Simulation summary

## Pd5 cluster on freestanding monolayer MoS2 with one in 16 top S atoms missing, lowest form found, unreacted with the surface
r2SCAN+rVV10 results
remark: this method missed its lab check; each separated part has a vacancy of its own
E_b/n relative to isolated adatoms (positive = attractive): -1.25 eV
ΔE for detaching one adatom to infinite separation on the surface: -1.44 eV
E_3 + E_2 − E_N (adsorbed clusters, N the total number of atoms): -0.95 eV

## amorphous Ga-Zn oxide (Ga:Zn = 1:2), O atom (bonded to 1 Ga and 3 Zn; 2.68 Å from the defect) at an O vacancy holding one H (charge +1; as H on metal; the missing O was bonded to 4 Zn; nearest metals Zn at 1.7 Å, Zn at 2.0 Å, Zn at 2.2 Å, Zn at 2.7 Å and Zn at 3.2 Å)
LAK on r2SCAN geometries results
remark: such values missed their lab check; a learned potential made the glass
¹⁷O NMR quadrupolar coupling parameter C_Q: 2.01 MHz

## regular Si-O bond near the interface of HfO2/nitrided SiO2 on Si(001), 1.4 Å into the amorphous SiO2 from interface 2, the first interface of SiO2 with HfO2, total charge 0, reaction: Si-O + H2O → Si-OH + H-O
r2SCAN + harmonic transition-state theory results
remark: one path at one site in one model; only H's modes are counted, with one too many at the saddle; no tunnelling; not checked against measurements
factor by which the reverse reaction is faster with hydrogen than with deuterium at 125 °C: 0.7
factor by which the reverse reaction is faster with hydrogen than with deuterium at 400 °C: 0.8

## the gas-phase dissociative ionization e⁻ + Ta(CH2SiMe3)Cl4 → TaCl4⁺ + CH2SiMe3 + 2 e⁻
ωB97M-V//ωB97X-D3(BJ) results
remark: not checked against measurements
thermochemical onset at 0 K: 9.81 eV

## wurtzite AlN (space group P63mc), Zr on Al's site next to interstitial H, charge 0, atom: N with 4 Al at 1.91 to 1.95 Å and 1 Zr at 2.92 Å, 2.9 Å from the defect
HSE06 ΔSCF on r2SCAN geometries results
remark: such values missed their lab check
N 1s core-level shift (CLS) referenced to the ideal bulk crystal: 0.37 eV

## fluorinated m-HfO2(-111) with 18.3 F/nm², reaction Hf* + 4 F* + CF3COOH(g) → Hf vacancy + HfF3(CF3COO)(g) + HF(g) at a top Hf atom (originally bonded to 6 F; already out on the surface, 6.3 Å from its lattice site), in a rebuilt form of the surface, 1.31 nm² cell
RPBE//r2SCAN+rVV10 results
remark: r2SCAN+rVV10 missed its lab check on which materials etch; the surface has many rebuilt forms, and lower ones may exist; the surface is metastable, as it has a lower form
overall reaction energy per atom removed: 1.35 eV

## reaction NiCl2* + SiH3* → NiCl* + SiH3Cl* on Ni/Si-terminated NiSi(010) (axes b < a < c)
harmonic transition-state theory on rev-vdW-DF2 results
remark: this method missed its lab check on barriers
log10 of the reverse rate coefficient in s⁻¹ per surface site at 300 °C, for unit coverages of the reacting species: 9.0

## surface reaction H2O2(ads) → 2 OH(ads) on Rh(111) with CO preadsorbed at a coverage of 9.9 nm⁻², 1.01 nm² cell
harmonic transition-state theory on r2SCAN+rVV10//rev-vdW-DF2 results
remark: the same calculation in rev-vdW-DF2 missed its lab check on clean surfaces' barriers; any barrier to entering the layer is left out; the slab's lower magnetic state isn't used
log10 γ (reaction probability per gas-phase collision with the surface, no blocking by the layer, 300 °C): 0.0

## zinc-blende GeSi (space group F-43m), W on Ge's site, ordered model, charge -2
HSE06 results
remark: from a small supercell, whose images affect the defect strongly
separation between the tungsten atom and each of its 4 nearest silicon atoms: 2.37 Å
W–Si stretching force constant for the 4 nearest Si neighbors: 12.3 eV/Å²

## reaction MoO2Br2(g) + 5 Si2Cl6(g) + 2 H2(g) → MoSi2(s) + 1/2 SiBr4(g) + 15/2 SiCl4(g) + 2 H2O(g)
RPBE//rev-vdW-DF2 results
remark: this method missed its lab check, putting depositions too far uphill
electronic energy of reaction: -2.40 eV
ΔG_rxn (200 °C, each gas at 1 bar): -3.09 eV
ΔG_rxn (300 °C, each gas at 1 bar): -3.26 eV
ΔG_rxn (400 °C, each gas at 1 bar): -3.43 eV

## amorphous Ga-Zn oxide (Ga:Zn = 5:1), Ga atom (neighbours O at 1.87, 1.87 and 1.95 Å; H at 1.56 Å; nearest metal Ga at 3.03 Å; 1.56 Å from the defect) at an O vacancy holding one H (charge +1; as H on metal; the missing O was bonded to 2 Ga and 1 Zn; nearest metals Ga at 1.8 Å, Ga at 2.2 Å, Zn at 2.4 Å, Ga at 2.9 Å and Ga at 3.1 Å)
LAK ΔSCF on r2SCAN geometries results
remark: not checked against measurements; a learned potential made the glass; without the cell's charged background, about 0.2 eV higher per unit of positive charge
Ga 2p core-level binding energy shift relative to the Ga average in the defect-free film: 0.39 eV

## C (space group Fd-3m), Mg on C's site next to interstitial H, net spin 1 μB at charge 0 and 0 μB at charge -1
DD-r2SCAN results
(0/-) charge transition level above the VBM: 2.18 eV
(0/-) charge transition level below the CBM: 3.41 eV